Ga₃Al₂NP₄, (010)-oriented film, about 8 Å thick (on the ordered crystal's own axes), with As for the outermost P; DFT (r2SCAN); electron affinity 3.9 eV
cubic LaYRuPd [F-43m, No. 216], cobalt-on-ruthenium substitution (CoRu), 1 in 8; hybrid DFT (HSE06); substitution energy 1.2 eV
tetragonal ordered CsCl₀.₇₅Br₀.₂₅ [I4/mmm, No. 139], (100) surface plane, 7.0 Å film; PBEsol+D3 (remark: doubtful: it includes the strain energy of another functional's geometry); surface energy 0.2 J/m²
ordered Zr₀.₂₅Ti₀.₇₅Se₂, free-standing 2D crystal; vdW-DF3-opt2; calculated gap between filled and empty levels 0.109 eV
tetragonal ordered Mg₀.₆₂₅Cd₀.₃₇₅S [P-4, No. 81], neutral magnesium-on-cadmium antisite (MgCd) (site 2 of 2), 32-atom cell; hybrid DFT (HSE06); calculated widest gap near the Fermi level 3.589 eV; calculated gap between filled and empty levels 3.589 eV
orthorhombic Ag₂Cu₇Al₃ [Imm2, No. 44]; DFT-PBEsol; lowest optical phonon at the zone centre (negative if imaginary) 75.52 cm⁻¹
Nb2GaC MAX phase [P63/mmc], Si substituting for C, 1 in 8; hybrid DFT (HSE06); substitution energy 3.5 eV
monoclinic Fe₂IrRh₆ [C2/m, No. 12], (001) surface plane, 19.3 Å film; DFT (r2SCAN); work function 5.0 eV